First-principles data

Q: What does r²SCAN give for the cesium mercury thallium chloride CsHgTlCl6 (space group P312)?
A: The energy of formation is -1.19 eV/atom.